{"formula": "KY₂SbTe₂", "sg": "P3̄m1", "xc": "r2SCAN meta-GGA", "ε_elec from r2SCAN": 8.35}
{"formula": "Tb₆Zr₆N₁₁ (terbium zirconium nitride)", "sg": "C2/m", "case": "oxygen dissolved at low concentration", "xc": "r2SCAN meta-GGA", "ΔH_sol(O on N site) [eV]": -6.82, "E_sol(O_N) at the solubility limit [eV]": -0.02, "relaxation volume of O on the N site [Å^3]": -2.5}